DFT results

1. wurtzite ZnO [P63mc], N on O's site next to interstitial H, charge +1, spin 1/2, about Cs symmetry, nucleus: Zn with 3 O at 1.89 to 1.91 Å, 1 H at 2.17 Å and 1 N at 2.30 Å, 2.3 Å from the atom with the most spin: DD-PBE0 on HSE06 geometries (remark: the isotropic part lacks core polarization) isotropic part of the zinc-67 hyperfine coupling -38.8 MHz, ⁶⁷Zn anisotropic hyperfine constant b (A∥ = a + 2b) 6.38 MHz